{"formula": "AlN", "sg": "P6_3mc", "case": "(01-12) cleavage, wurtzite structure, a corrugated cut whose sides interlock by 0.61 Å, with N outermost on both sides", "xc": "r2SCAN", "remark": "this cut was chosen for its relaxed work, and a flat one may break fewer bonds", "largest local moment μ_max for a cleavage gap opened by 1.9 Å without relaxation [μ_B]": 0.49, "largest local moment μ_max for a cleavage gap opened by 2.6 Å without relaxation [μ_B]": 0.53, "largest local moment μ_max for a cleavage gap opened by 3.6 Å without relaxation [μ_B]": 0.70}
{"formula": "MoP", "sg": "P-6m2", "case": "unsupported nanowire of diameter 0.96 nm with its axis along [0001], made, 16 atoms per repeat, as Mo8P8", "xc": "r2SCAN", "remark": "magnetic here, unlike the bulk, perhaps spuriously; functionals differ widely on its moments", "maximum atomic magnetic moment [μ_B]": 1.30, "lowest signed atom-resolved magnetic moment (positive along the largest moment) [μ_B]": -1.07, "sum of local magnetic moments per 16-atom cell [μ_B]": 0.70}
{"formula": "Co", "sg": "Fm-3m", "case": "unsupported nanowire of diameter 0.61 nm with its axis along [110], made, 7 atoms per repeat", "xc": "PBEsol", "remark": "a lower magnetic state may have been missed", "maximum atomic magnetic moment [μ_B]": 1.79, "lowest signed atom-resolved magnetic moment (positive along the largest moment) [μ_B]": 1.66, "sum of local magnetic moments per 7-atom cell [μ_B]": 12.34}
{"formula": "Rh", "sg": "Fm-3m", "case": "free-standing 0.8 nm diameter [111] nanowire, 24 atoms per repeat", "xc": "PBEsol on rescaled r2SCAN geometries", "maximum atomic magnetic moment [μ_B]": 0.35, "lowest signed atom-resolved magnetic moment (positive along the largest moment) [μ_B]": 0.01, "sum of local magnetic moments per 24-atom cell [μ_B]": 3.94}